[r²SCAN+rVV10] cluster of 6 Mn atoms on Ag(111), lowest-energy geometry found, no chemical reaction with the support (remark: this method missed its lab check): average adatom–adatom binding energy per atom of the cluster, isolated-adatom reference (positive = attractive) = 0.52 eV, single-atom removal energy, referenced to an isolated adatom on the surface = 0.71 eV, E_bind per atom, free-atom reference (positive = stable) = 2.53 eV, splitting energy into 4-atom + 2-atom adsorbed clusters = 1.23 eV, splitting energy into 3-atom + 3-atom adsorbed clusters = 1.08 eV
[DFT (PBEsol)] cluster of 2 In atoms on Pt(111), lowest-energy geometry found, no chemical reaction with the support (remark: the same calculation in r2SCAN+rVV10 missed its lab check): average adatom–adatom binding energy per atom of the cluster, isolated-adatom reference (positive = attractive) = -0.05 eV, single-atom removal energy, referenced to an isolated adatom on the surface = -0.10 eV, E_bind per atom, free-atom reference (positive = stable) = 4.00 eV
[r²SCAN+rVV10] 5-atom Ir nanocluster on the hydroxylated α-Al2O3(0001) surface carrying 15.3 bridging OH per nm², lowest-energy geometry found, no chemical reaction with the support (remark: this method missed its lab check; the intact adatom is only metastable): average adatom–adatom binding energy per atom of the cluster, isolated-adatom reference (positive = attractive) = 2.79 eV, single-atom removal energy, referenced to an isolated adatom on the surface = 3.31 eV
[RPBE] Mn_6 cluster on the clean Ta-terminated θ-TaN(0001) surface, lowest-energy geometry found, no chemical reaction with the support (remark: the same calculation in r2SCAN+rVV10 missed its lab check; a larger cell may hold a lower, longer shape; a cluster changed between flat and heaped in this method; its magnetic state differs between methods): average adatom–adatom binding energy per atom of the cluster, isolated-adatom reference (positive = attractive) = 0.18 eV, single-atom removal energy, referenced to an isolated adatom on the surface = 0.39 eV, E_bind per atom, free-atom reference (positive = stable) = 3.20 eV, splitting energy into 4-atom + 2-atom adsorbed clusters = 0.70 eV, splitting energy into 3-atom + 3-atom adsorbed clusters = 0.15 eV
[rev-vdW-DF2] Nb_5 supported on CH3-passivated Si(111), every top-layer Si atom capped by a single CH3, lowest-energy geometry found, no chemical reaction with the support (remark: the same calculation in r2SCAN+rVV10 missed its lab check; an atom lies within the surface; may include a change of the surface itself; includes the cost of raising sunken adatoms to the surface; rests on an intact structure that is metastable against reacting with the surface; a cluster changed between flat and heaped in this method; the flat form isn't level): average adatom–adatom binding energy per atom of the cluster, isolated-adatom reference (positive = attractive) = 1.07 eV, single-atom removal energy, referenced to an isolated adatom on the surface = 2.29 eV
[rev-vdW-DF2] 4-atom manganese nucleus on the surface of monolayer MoTe2, lowest-energy geometry found, no chemical reaction with the support (remark: the same calculation in r2SCAN+rVV10 missed its lab check; an atom lies within the surface; includes the cost of raising sunken adatoms to the surface; rests on an intact structure that is metastable against reacting with the surface): average adatom–adatom binding energy per atom of the cluster, isolated-adatom reference (positive = attractive) = -1.22 eV, single-atom removal energy, referenced to an isolated adatom on the surface = -1.81 eV
[r²SCAN+rVV10] a 4-atom Mo cluster on bare β-Si3N4(0001), lowest form found, unreacted with the surface (remark: this method missed its lab check; an atom lies within the surface; the intact adatom is only metastable; the surface is metastable, as it has a lower form): average adatom–adatom binding energy per atom of the cluster, isolated-adatom reference (positive = attractive) = -0.11 eV
[rev-vdW-DF2] a 4-atom Mg cluster on α-cristobalite SiO2(101) with 4.9 single silanols per nm², lowest form found, unreacted with the surface (remark: the same calculation in r2SCAN+rVV10 missed its lab check): average adatom–adatom binding energy per atom of the cluster, isolated-adatom reference (positive = attractive) = 0.28 eV, energy per atom above the bulk-metal reference = 0.92 eV, E_bind per atom, free-atom reference (positive = stable) = 0.45 eV, splitting energy into 2-atom + 2-atom adsorbed clusters = 0.93 eV
[r²SCAN+rVV10] a 3-atom In cluster on monolayer MoSe2, lowest form found, unreacted with the surface (remark: this method missed its lab check): average adatom–adatom binding energy per atom of the cluster, isolated-adatom reference (positive = attractive) = 0.32 eV, single-atom removal energy, referenced to an isolated adatom on the surface = 0.65 eV, E_bind per atom, free-atom reference (positive = stable) = 1.54 eV
[DFT (PBEsol)] 3-atom Sb cluster on bare W-terminated WC(0001), lowest-energy geometry found, no chemical reaction with the support (remark: the same calculation in r2SCAN+rVV10 missed its lab check): average adatom–adatom binding energy per atom of the cluster, isolated-adatom reference (positive = attractive) = 0.09 eV, single-atom removal energy, referenced to an isolated adatom on the surface = 0.22 eV, E_bind per atom, free-atom reference (positive = stable) = 4.91 eV
[rev-vdW-DF2] cluster of 2 iridium atoms on hydroxylated monoclinic HfO2(-111) with 2.3 terminal OH per nm² and 2.3 bridging OH per nm², lowest-energy motif found, surface reactions not excluded (remark: the same calculation in r2SCAN+rVV10 missed its lab check; it reacts with the surface, and a lower structure may well be missing): average adatom–adatom binding energy per atom of the cluster, isolated-adatom reference (positive = attractive) = 0.39 eV
[DFT (PBEsol)] a 2-atom Pd cluster on bare TaC(100), lowest form found, unreacted with the surface (remark: the same calculation in r2SCAN+rVV10 missed its lab check): average adatom–adatom binding energy per atom of the cluster, isolated-adatom reference (positive = attractive) = 0.31 eV, single-atom removal energy, referenced to an isolated adatom on the surface = 0.62 eV, energy per atom above the bulk-metal reference = 0.42 eV, E_bind per atom, free-atom reference (positive = stable) = 4.02 eV
[r²SCAN+rVV10] cluster of 2 Ta atoms on Ti(0001), lowest-energy geometry found, no chemical reaction with the support (remark: this method missed its lab check; the slab's magnetism may be an artefact): average adatom–adatom binding energy per atom of the cluster, isolated-adatom reference (positive = attractive) = 0.38 eV, single-atom removal energy, referenced to an isolated adatom on the surface = 0.75 eV
[r²SCAN+rVV10] Mn_2 cluster on W(110) with a 1/2 ML (2×1) O overlayer in threefold hollows, lowest-energy motif found, surface reactions not excluded (remark: this method missed its lab check; it reacts with the surface, and a lower structure may well be missing): average adatom–adatom binding energy per atom of the cluster, isolated-adatom reference (positive = attractive) = 0.18 eV, E_bind per atom, free-atom reference (positive = stable) = 2.90 eV
[rev-vdW-DF2] 3-atom zinc nucleus on the surface of monolayer WS2, lowest-energy geometry found, no chemical reaction with the support (remark: the same calculation in r2SCAN+rVV10 missed its lab check): average adatom–adatom binding energy per atom of the cluster, isolated-adatom reference (positive = attractive) = 0.12 eV, single-atom removal energy, referenced to an isolated adatom on the surface = 0.27 eV, energy per atom above the bulk-metal reference = 0.84 eV, E_bind per atom, free-atom reference (positive = stable) = 0.27 eV